Simulation summary

With PBEsol on r²SCAN geometries, we obtain for an Bi atom inserted into amorphous Ru50Ti50 (inserted into the largest voids, then relaxed, average over sites) (remark: not checked against measurements; a learned potential made the glass; other atoms move most in some hops) a transition-state solution energy for the easiest hop, relative to bulk bismuth of 1.93 eV.
With DFT (r2SCAN), we obtain for Fe migration by the vacancy mechanism in cubic Y2O3 in Ia-3 (path: the lowest for long-range travel, on Y's site, paired with a vacancy of Y, charge -3) (remark: a rival form or path lies close; the supercell may bias an open shell's anisotropy; not checked against measurements) a migration energy Em at ΔV/V0 = -1.5% (hydrostatic) of 2.259 eV, a migration energy Em at ΔV/V0 = +1.5% (hydrostatic) of 2.354 eV, an Em at -2% biaxial (001) in-plane strain, most favourable orientation of 2.016 eV, an Em at +2% biaxial (001) in-plane strain, most favourable orientation of 2.220 eV, a migration energy at -1% strain under uniaxial stress along [110], most favorable orientation of 2.254 eV and a migration energy at +1% strain under uniaxial stress along [110], most favorable orientation of 2.276 eV.
With optB88-vdW//rev-vdW-DF2, we obtain for the reaction Rh(acac)(CO)2* → Rh(CH3C(O)CHC(CH2)O)(CO)2* + H* on Rh(211) precovered with 7.9 O per nm² (1.78 nm² cell, acac: acetylacetonate) (remark: the same calculation in rev-vdW-DF2 missed its lab check on clean surfaces' barriers; the layer rearranges into a higher form than its reference, and a lower one may exist; it binds differently on the clean surface) a ΔETS relative to the clean surface (gas-phase reference for both) of 2.77 eV.
With RPBE//rev-vdW-DF2, we obtain for CH3O* on Al/Ru-terminated RuAl(110) (slab area 1.01 × 10⁻¹⁴ cm² per cell) (remark: not checked against measurements; the surface itself rearranges) a mean formation energy per adsorbate at 9.9 per nm², referenced to CH4(g), H2O(g) and H2(g) of 1.51 eV, a mean formation energy per adsorbate at 10.9 per nm², referenced to CH4(g), H2O(g) and H2(g) of 1.67 eV and a mean formation energy per adsorbate at 11.8 per nm², referenced to CH4(g), H2O(g) and H2(g) of 1.84 eV.
With HSE06 on r²SCAN geometries, we obtain for an O atom (bonded to 1 In and 2 Ga at 1.83 to 2.29 Å) in amorphous In-Ga oxide (In:Ga = 1:2) (defect-free, quenched sample 7) (remark: such values missed their lab check; a learned potential made the glass) a ¹⁷O quadrupolar coupling constant C_Q of 6.46 MHz.
Calculations on substitutional Cr on the In site (Cr(In)) in cubic ordered In0.25Al0.75P in P-43m (alloy with ordered site occupancies) with hybrid DFT (HSE06) (remark: this method missed its lab check on levels) yield a zero-phonon line (ZPL) for hole capture at q = -1 of 1.24 eV, a structural relaxation energy after a defect of charge -1 captures a hole of 0.22 eV, a ⟨ħω⟩ (h⁺ capture, initial q = -1) of 39 meV, a lower bound on the Huang–Rhys factor S for hole capture in charge state -1 of 5.5, a classical barrier for nonradiative hole capture in charge state -1 of 1.21 eV and a luminescence peak if a centre of charge -1 captures a hole radiatively of 1.02 eV.
With DFT (r2SCAN), we obtain for an interstitial C defect in the near-interface region of an Al2O3/4H-SiC(0001) stack (3.1 Å into the amorphous Al2O3 from interface 1, the Si face, (0001), of 4H-SiC against Al2O3, bonded to 1 Al + 2 O at charge +2, bonded to 4 Al at charge -4, Fermi level at the VBM of 4H-SiC, against graphite) (remark: one site in one model; not checked against measurements) a defect formation energy in charge state 0 of 4.08 eV and a defect formation energy in charge state -1 of 5.42 eV.
Calculations on Ti in an interstitial position (Ti(i)) in diamond-cubic Ge (at the measured lattice, charge +2, spin 1, about C3v symmetry, nucleus: Ti with 10 Ge at 2.57 to 2.93 Å, part of the defect and with the most spin) with r²SCAN on HSE06 geometries (remark: a mean over unlike nuclei or directions) yield a spin-up minus spin-down electron count in the atom's Voronoi cell of 1.438 electrons.
Calculations on the band of the symmetric C-H stretch of CH2 bonded to C and Zn (one mode per cell) at the reacting site before the step ZnEt* → Zn* + Et* (earlier: ZnEt2 dissociates at its bond to Et) on bare Ir(111) (1.0 nm² cell) with r²SCAN+rVV10 yield an average length of the bonds undergoing the stretching vibration of 1.095 Å.
Calculations on a C atom (in C6H5CoO; bonded to H, 2 C and Co; one of 5 alike) of the adsorbed product of the step CoCp(CO)2 → Co(C5H5)(CO)* + CO* on clean TiN(100) (adsorbate coverage of 0.86 per nm²) with r²SCAN on r²SCAN+rVV10 geometries (remark: the product may have lower forms) yield a ground-state partial charge on C from Bader analysis of -0.12 e, a Bader charge on C in the core-hole state, including the charge of the hole of -1.25 e, a Bader electrons gained by the adsorbate upon core-hole creation (overestimates the charge transfer) of 0.65 and an initial-state C 1s CLS range over like atoms (max − min) of 0.40 eV.
Calculations on the reaction H2O → OH* + H* (dissociative adsorption) on bare Au(111) (1.16 nm² cell) with RPBE//r²SCAN+rVV10 (remark: not checked against measurements) yield a pre-reaction adsorption energy, negative when bound of 0.09 eV, a reaction energy ΔE, separated reactants → product of 2.06 eV and an energy of reaction from isolated reactants to product, at the best site identified of 2.02 eV.
With DFT (r2SCAN), we obtain for C(i) diffusion in orthorhombic TiSi2 in Cmcm (C at the maximum of the energy profile for [001] diffusion, with 3 Si and 1 Ti as neighbors) a lower vibrational energy ħω of C perpendicular to the migration path (host atoms fixed) of 66 meV and a ħω of C (stiffer of two modes perpendicular to the path, fixed host) of 103 meV.
Calculations on an O atom (in CHO2; bonded to C, and to In of the surface; accepting an H bond from O; one of 2 alike) of reacted HCOOH (split into CHO2 (on In) and H (on O)) on hydroxylated (111) surface of bixbyite-type In2O3 with a bridging OH coverage of 3.4 nm⁻² (adsorbate coverage of 0.56 per nm²) with HSE06 ΔSCF on r²SCAN+rVV10 geometries (remark: other products may be lower) yield a binding energy Eb of the oxygen 1s level with respect to the vacuum level of the surface without adsorbates (calibrated to one measured line) of 536.52 eV and an O 1s CLS relative to the substrate component of 2.69 eV.
With r²SCAN with HSE06 band edges, we obtain for substitutional Ni on the Al site (Ni(Al)) in tetragonal ordered In0.5Al0.5P in P-4m2 (remark: such peaks were too low in GaN; this method missed its lab check on levels) a free-to-bound emission peak (radiative electron capture, initial q = 0) of 1.33 eV.
With r²SCAN+rVV10, we obtain for a free-standing rutile (P42/mnm) TiO2(110) slab with 6 cation layers (2×1 cell with bare faces: 1 Ge substituted for Ti, 38 Å² cell, dopant layer = outermost cation layer) (remark: this method missed its lab check) a Ge segregation energy relative to the film center, negative when favorable of -0.062 eV per Ge.
With DD-PBE0 on HSE06 geometries, we obtain for substitutional B on the Al site paired with substitutional Zr on the Al site (B(Al)–Zr(Al)) in wurtzite AlN (charge -1, spin 1, about Cs symmetry, nucleus: N with 1 B at 1.45 Å, 2 Al at 1.91 Å and 1 Zr at 2.13 Å, 2.13 Å from the atom with the most spin) (remark: sensitive to the k-mesh) an isotropic hyperfine parameter A_iso of ¹⁴N of 9.68 MHz, a nitrogen-14 anisotropic hyperfine parameter (A∥ − a)/2 of 1.22 MHz and a spin-up minus spin-down electron count in the atom's Voronoi cell of 0.080 electrons.
Calculations on the reaction Ge-O + CH3OH → Ge-OCH3 + H-O of one molecule with one Ge-O bond in amorphous-phase GeO2 (one representative site, d(Ge–O) = 1.74 Å, ∠Ge–O–Ge = 126°, attacked Ge bound to 4 O, leaving O to 2 Ge) with PBE0-D3(BJ) on r²SCAN+rVV10 geometries (remark: a learned potential made the glass; the highest of 2 saddles) yield a computed Γ-point band gap of the cell at the transition state of 5.34 eV.
With DD-PBE0 on HSE06 geometries, we obtain for substitutional La on the Hf site paired with H in an interstitial position (La(Hf)–H(i)) in tetragonal HfSiO4 in I41/amd (charge +1, spin 1/2, about C1 symmetry, nucleus: Si with 4 O at 1.61 to 1.66 Å, 2.83 Å from the atom with the most spin) (remark: the defect's images may have set the spin's place) a spin-up minus spin-down electron count in the atom's Voronoi cell of -0.004 electrons.
Calculations on a surface W atom (bonded to 10 W, and to F of the adsorbate; 1.2 Å below the adsorbate-free surface's top heavy atom) beside reacted MoF6 (split into F5Mo (on O and W) and F (on W)) on W(110), with half a layer of O in threefold hollows (2×1) (coverage 0.88 per nm²) with r²SCAN ΔSCF on r²SCAN+rVV10 geometries (remark: its lab check passed, but had no case like this; other products may be lower) yield a W 4f7/2 binding energy (referenced to the Fermi level, calibrated to one measured line) of 31.30 eV, a W 4f7/2 CLS relative to the substrate component of -0.09 eV, an initial-state component of the W 4f7/2 binding energy shift with respect to the substrate line of 0.11 eV and a W 4f7/2 core-level shift from the substrate line (final-state part only) of -0.20 eV.
Calculations on vanadium (V, which isn't a vacancy) on Ga's site in zinc-blende GaAs in F-43m (charge -1, spin 3/2, about C3v symmetry, nucleus: As with 4 Ga at 2.44 to 2.45 Å, 6.31 Å from the atom with the most spin, mean of 3 alike) with r²SCAN on HSE06 geometries yield a spin-up minus spin-down electron count in the atom's Voronoi cell of 0.012 electrons.
With DFT (r2SCAN), we obtain for a free-standing 0.46 nm thick (010) film of RhSi in Pnma (3 atomic layers) (remark: this method missed its lab check on elements' work functions; magnetic here, unlike the bulk, perhaps spuriously) a workfunction ϕ of 4.83 eV.
Calculations on an ordered monolayer of the alkyne C12H5F17 (R-C≡CH → RCC* + ½ H2, R = 1H,1H,2H,2H-perfluorodecyl) on adsorbate-free Ru(0001) surface with rev-vdW-DF2 (remark: this kind of calculation missed its lab check) yield a surface coverage that minimizes the energy per molecule (out of 2.27, 2.65 and 3.17) of 2.65 molecules/nm².
Calculations on SiH2I2(ad) → SiHI2(ad) + H(ad) on Co/Si-terminated CoSi(100) precovered with CH2CHCH2 at 3.4 × 10¹⁴ cm⁻² (slab area 1.17 × 10⁻¹⁴ cm² per cell) with r²SCAN+rVV10//rev-vdW-DF2 (remark: the same calculation in rev-vdW-DF2 missed its lab check on clean surfaces' barriers; the layer rearranges into a higher form than its reference, and a lower one may exist; the slab's lower magnetic state isn't used) yield a reverse barrier height, Eb,rev, from products at infinite separation on the surface of 0.14 eV and a saddle-point energy with respect to the gaseous reactant of -1.73 eV.
Calculations on the reaction ScCp2Cl* → Sc(cyclo[CCHCHCHCH])CpCl* + H* on Al/Sc-terminated Al3Sc(111) precovered with 10.3 H per nm² (slab area 2.03 × 10⁻¹⁴ cm² per cell) with RPBE//rev-vdW-DF2 (remark: any barrier to entering the layer is left out) yield a saddle-point energy with respect to the gaseous reactant of 1.73 eV.
With RPBE, we obtain for a 6-atom Bi cluster on bare β-Mo2N(001) (lowest form found, unreacted with the surface) (remark: the same calculation in r2SCAN+rVV10 missed its lab check; a larger cell may hold a lower, longer shape) a per-atom dissociation energy of the supported cluster into isolated adatoms of -0.36 eV, a binding energy of one atom to the rest of the adsorbed cluster, relative to an isolated adatom (positive if bound) of -0.23 eV, an Eb/n relative to isolated gas-phase atoms (positive = bound) of 3.03 eV and a ΔE of fission into supported clusters of size 3 and 3 of 0.31 eV.
Calculations on substitutional Be on the Ge site (Be(Ge)) in triclinic ordered GeSe0.25S0.75 in P-1 (chemically ordered alloy, 2i site, 3 S neighbors, mean bond length 2.44 Å) with hybrid DFT (HSE06) (remark: this charge state isn't settled) yield a Be–S nearest-neighbour bond length for charge 0 of 2.01 Å, a magnitude of the Be displacement from its lattice site for defect charge 0 of 0.96 Å, a Be–S nearest-neighbour bond length for charge -2 of 2.11 Å and a magnitude of the Be displacement from its lattice site for defect charge -2 of 0.44 Å.
Calculations on a gain peak (mostly the O-H stretch of hydrogen-bonded OH bonded to two Hf; the highest in wavenumber of 3 such) in the infrared difference spectrum (after less before, reacting groups only, field normal to the surface, 20 cm-1 line width) of the step O-H* + TiCl4 → O-TiCl3* + HCl on hydroxyl-terminated monoclinic HfO2(-111) with 2.3 terminal and 2.3 bridged OH per nm² (computational cell 1.3 nm² in area) with r²SCAN+rVV10 (remark: such values missed their lab check in r2SCAN+rVV10; the product may have lower forms) yield a harmonic vibrational wavenumber ν̃ of 3588 cm⁻¹.
Calculations on a vacancy on the B sublattice (V(B)) in h-BN (at the measured lattice, charge 0, spin 1/2, about C2v symmetry, nucleus: N with 3 B at 1.44 to 1.45 Å, 2.38 Å from the atom with the most spin, mean of 4 alike) with r²SCAN on HSE06 geometries (remark: may be spin-contaminated) yield a spin-up minus spin-down electron count in the atom's Voronoi cell of 0.045 electrons.
With hybrid DFT (HSE06), we obtain for an O atom (bonded to 2 Si at 1.62 to 1.64 Å with an angle of 133°; 2.6 Å from the defect's centre; 1.5 Å into the amorphous SiO2 from the interface) at interstitial H (charge 0; spin moment 1 μB; 0.1 Å into the Si from the interface) in a stack of model 2 of the SiO2/Si(001) interface (remark: one small model of the interface) an O IAO charge (ground state) of -0.91 e.
Calculations on one impact of a neutral 5 eV H atom on Si(100)-(2×1), with one F on each dimer atom (incident along the normal, aimed at a point 0.1 Å from the highest Si atom, on a line that passes 0.59 Å from F 1.5 Å above the top and 0.10 Å from Si at the top, slab at 0 K, depths below the host's highest atom, negative above it) with r²SCAN molecular dynamics (remark: the total energy wasn't well conserved; one trajectory, not a mean) yield an instantaneous slab kinetic energy (t = 13.9 fs) of 0.52 eV, an instantaneous slab kinetic energy (t = 16.7 fs) of 0.48 eV, an instantaneous slab kinetic energy (t = 30.9 fs) of 0.79 eV, an instantaneous slab kinetic energy (t = 47.2 fs) of 0.81 eV, an instantaneous slab kinetic energy (t = 66.8 fs) of 0.42 eV and an instantaneous slab kinetic energy (t = 86.2 fs) of 0.63 eV.
With DFT-PBEsol, we obtain for Cl substituting for Si at the coincidence interface of B20 CoSi(001) with TiN(001) (one solute atom per 0.77 nm², matched at 4:9 surface cells, rotated by 0°, TiN strained by -2.4% and -2.4%) (remark: not checked against measurements; an idealized interface, with no sites tried inside the TiN; the interface was relaxed in a higher electronic state) a min E_seg vs. substitutional solute in bulk CoSi (E_seg < 0: segregation favored) of -2.76 eV.
Calculations on an ordered monolayer of the phosphonic acid C4H11O3P (R-PO(OH)2 → RPO3* + H2, R = butyl) on bare Pt(111) (3.75 molecules per nm², 1 per cell) with rev-vdW-DF2 (remark: this kind of calculation missed its lab check; such tilts were far too large) yield a chain tilt angle from the surface normal of 50 °.